baddeleyite-type HfO₂, complex of the fluorine interstitial and a titanium-on-hafnium substitution, charge -1, atom: F with 3 Hf at 2.18 to 2.35 Å and 6 O at 2.26 to 2.59 Å, part of the defect; PBEsol ΔSCF on r²SCAN geometries (remark: such values missed their lab check, which had only other elements); F 1s core-level binding energy shift relative to substitutional F on the O site in charge state +1: -1.95 eV